Calculated properties

vdW-DF2 gives a 2D slab of AsS2 a CBM depth below vacuum of 4.07 eV.
HSE06 gives the (110) surface of cubic BaF2 (space group Fm-3m) (8.7 Å film) a CBM depth below vacuum of 0.57 eV.
HSE06 predicts that InAl4As3Sb2 (1 0 0) (space group C2) (14.1 Å film) has a CBM depth below vacuum of 4.31 eV.
HSE06 gives the (010) surface of La2NiTiO6 (space group P21/c) (8.3 Å film) a CBM depth below vacuum of 2.52 eV.
sX-LDA gives InGaAl3P5 (1 0 0) (space group Imm2) (7.8 Å film) a CBM depth below vacuum of 4.30 eV.
HSEsol+SOC gives Pb6S5Te (1 1 0) (space group P2/m) (11.0 Å film) a CBM depth below vacuum of 4.30 eV.
r2SCAN predicts that SrLaAsS (11-20) (space group R3m) (8.6 Å film) has a CBM depth below vacuum of 2.52 eV.
HSEsol gives a 2D slab of Mo3S5Te (remark: doubtful) a CBM depth below vacuum of 3.57 eV.
r2SCAN+D4 predicts that AgTlO2 (11-20) (space group R-3m) (6.9 Å film) has a CBM depth below vacuum of 5.07 eV.
PBEsol gives trirutile Ta2VO6 (1 0 0) (4.8 Å film) (remark: not the ground state) a CBM depth below vacuum of 4.54 eV.
HISS gives a slab model of the (11-20) surface of FrCrSe2 (about 8 Å thick (on the ordered crystal's own axes)) a CBM depth below vacuum of 2.56 eV.
r2SCAN gives Sc2Ga3AlN6 (0 1 0) (space group Cmmm) (12.8 Å film) a CBM depth below vacuum of 3.04 eV.
LDA predicts that a 2D slab of C3NH5Br (space group P-1) (2 layers) has a CBM depth below vacuum of 3.30 eV.
GAM predicts that ordered Hf0.5Ti0.5Se2 (1 1 0) (space group Imma) (7.7 Å film) has a CBM depth below vacuum of 5.12 eV.
MS0 predicts that the (110) surface of GaAlSb2 (space group I-42d) (4.3 Å film) has a CBM depth below vacuum of 3.76 eV.
vdW-DF3-opt2 gives Sr2SiF8 (0 0 1) (space group C2/m) (13.1 Å film) a CBM depth below vacuum of 1.36 eV.